Calculated properties

* monoclinic Co3Ir2Si5 (C2/m), +0.8% uniaxial strain along [100]: DFT (r2SCAN) longest center-to-vertex distance in the Ir coordination polyhedron 2.828 angstrom, mean strain normal to the load axis -0.322 %
* WMoIr2Co4 (Amm2): DFT (PBEsol) longest center-to-vertex distance in the Ir coordination polyhedron 2.696 angstrom
* IrB2 (Pmmn), at 15 GPa: DFT (r2SCAN) longest center-to-vertex distance in the Ir coordination polyhedron 2.227 angstrom, (V − V0)/V0 -4.687 %
* orthorhombic Ta4IrCu3 (Pmmm): DFT (r2SCAN) longest center-to-vertex distance in the Ir coordination polyhedron 2.795 angstrom